1. theta-MnN, nickel dopant on a manganese site (NiMn), 1 in 16: BEEF-vdW (remark: doubtful: it includes the strain energy of another functional's geometry) ΔE<sub>sub</sub> 1.8 eV
2. Ag2V3S6Te (P-62m), Cu substituting for Ag, 1 in 6: LDA (remark: doubtful: it includes the strain energy of another functional's geometry) ΔE<sub>sub</sub> 0.4 eV
3. MoSi2-type Ti2Pd (I4/mmm), Be substituting for Pd, 1 in 9: r2SCAN+SOC (remark: doubtful: it includes the strain energy of another functional's geometry) ΔE<sub>sub</sub> 1.5 eV
4. Ba<sub>2</sub>ZrRuO<sub>6</sub> (I4/mmm, #139), fluorine dopant on an oxygen site (FO), 1 in 18: PBEsol ΔE<sub>sub</sub> -0.6 eV
5. Ba5Au2Bi (Fmmm), Rb substituting for Ba (14-fold site), 1 in 20: HSE06 ΔE<sub>sub</sub> 0.5 eV
6. RuPd7 (Fm-3m), Ni substituting for Ru, 1 in 4: MACE-MPA-0 (machine-learned potential) ΔE<sub>sub</sub> -0.4 eV
7. CaF2-type NiSi<sub>2</sub>, sodium dopant on a nickel site (NaNi), 1 in 8: r²SCAN ΔE<sub>sub</sub> 5.1 eV
8. ThSi2-type YSi2 (I41/amd), La substituting for Y, 1 in 10: HSE06 ΔE<sub>sub</sub> -0.3 eV
9. TiSn<sub>2</sub>S<sub>2</sub>Se<sub>4</sub> (Cm, #8), phosphorus dopant on a selenium site (PSe) (site 1 of 4), 1 in 12: rVV10 ΔE<sub>sub</sub> 1.4 eV
10. pyrite-type MgO<sub>2</sub>, selenium dopant on an oxygen site (SeO), 1 in 32: SOGGA ΔE<sub>sub</sub> 3.2 eV
11. monoclinic Nb<sub>6</sub>C<sub>5</sub>, silver dopant on a niobium site (AgNb) (site 2 of 2), 1 in 18: SevenNet-l3i5 (machine-learned potential) ΔE<sub>sub</sub> 4.3 eV
12. CuPSe (Pnma, #62), nickel dopant on a copper site (NiCu), 1 in 8: r2SCAN-L (remark: doubtful: it includes the strain energy of another functional's geometry) ΔE<sub>sub</sub> 0.2 eV
13. GeS (Amm2, #38), tin dopant on a germanium site (SnGe) (4-fold site), 1 in 12: r2SCAN+rVV10 ΔE<sub>sub</sub> -0.5 eV
14. In3Al3NP5 (P3m1), Ga substituting for Al (site 1 of 3), 1 in 9: MS-B86bl (remark: doubtful: the cell isn't fully relaxed) ΔE<sub>sub</sub> 0.6 eV
15. chalcopyrite MgSiAs<sub>2</sub> (I-42d, #122), indium dopant on a silicon site (InSi), 1 in 16: PBEsol ΔE<sub>sub</sub> 0.9 eV
16. BaNb<sub>7</sub>O<sub>9</sub> (P4/mmm, #123), selenium dopant on an oxygen site (SeO) (site 1 of 4), 1 in 18: HSE06 ΔE<sub>sub</sub> 4.1 eV
17. monoclinic Y<sub>2</sub>O<sub>3</sub> (C2/m, #12), silicon dopant on an oxygen site (SiO) (site 3 of 5), 1 in 27: MACE-MPA-0 (machine-learned potential) ΔE<sub>sub</sub> 9.7 eV
18. Y2Cu2Te (P-6m2), Fe substituting for Cu (site 2 of 2), 1 in 12: PBEsol ΔE<sub>sub</sub> 0.9 eV
19. Ca<sub>2</sub>BN<sub>2</sub>F (Pnma, #62), nickel dopant on a boron site (NiB), 1 in 8: HSE06 ΔE<sub>sub</sub> 4.9 eV
20. CdHg<sub>3</sub>ZnS<sub>5</sub> (Cm, #8), silver dopant on a mercury site (AgHg) (site 3 of 3), 1 in 9: PET-MAD-S 1.6+D3(BJ) (machine-learned potential) ΔE<sub>sub</sub> 0.7 eV
21. Fe<sub>14</sub>AlSi (P4/mmm, #123), chromium dopant on an iron site (CrFe) (site 3 of 5), 1 in 28: PBEsol (remark: doubtful) ΔE<sub>sub</sub> 0.2 eV
22. CsRbNa<sub>2</sub>Se<sub>2</sub> (P4mm, #99), lead dopant on a sodium site (PbNa), 1 in 8: PBEsol ΔE<sub>sub</sub> 2.4 eV
23. Ga<sub>6</sub>AsSb<sub>5</sub> (R3, #146), aluminum dopant on a gallium site (AlGa) (site 4 of 4), 1 in 12: SevenNet-0 (machine-learned potential) ΔE<sub>sub</sub> -0.1 eV
24. Mg<sub>4</sub>CuO<sub>5</sub> (I4/mmm, #139), silver dopant on a copper site (AgCu), 1 in 5: PBEsol (remark: doubtful) ΔE<sub>sub</sub> 1.3 eV
25. NbS<sub>3</sub>-I, silicon dopant on a sulfur site (SiS) (site 4 of 6), 1 in 24: optB88-vdW (remark: doubtful: it includes the strain energy of another functional's geometry) ΔE<sub>sub</sub> 2.7 eV
26. Sc<sub>3</sub>Te<sub>4</sub> (Pbam, #55), bromine dopant on a tellurium site (BrTe) (4-fold site), 1 in 16: r2SCAN+SOC (remark: doubtful: it includes the strain energy of another functional's geometry) ΔE<sub>sub</sub> -0.3 eV
27. Zr<sub>2</sub>Si (I4/mcm, #140), lanthanum dopant on a zirconium site (LaZr), 1 in 16: HSE06 (remark: doubtful: it includes the strain energy of another functional's geometry) ΔE<sub>sub</sub> 1.9 eV
28. CaMg<sub>2</sub>Au<sub>2</sub> (I4/mmm, #139), lithium dopant on a magnesium site (LiMg), 1 in 10: HSE06 ΔE<sub>sub</sub> 0.0 eV
29. Rb<sub>2</sub>KCoH<sub>6</sub> (Fm-3m, #225), calcium dopant on a rubidium site (CaRb), 1 in 8: PBEsol ΔE<sub>sub</sub> 0.2 eV
30. rock-salt MgSe (Fm-3m), Ni substituting for Mg, 1 in 27: PBEsol ΔE<sub>sub</sub> 3.1 eV
31. La<sub>2</sub>Ag<sub>2</sub>Al<sub>3</sub> (C2/m, #12), silicon dopant on an aluminum site (SiAl) (5-fold site), 1 in 12: PBEsol ΔE<sub>sub</sub> -0.3 eV
32. NaCa<sub>2</sub>AgBr<sub>6</sub> (R3, #146), indium dopant on a calcium site (InCa) (site 1 of 2), 1 in 6: HSE06 (remark: doubtful: it includes the strain energy of another functional's geometry) ΔE<sub>sub</sub> 4.7 eV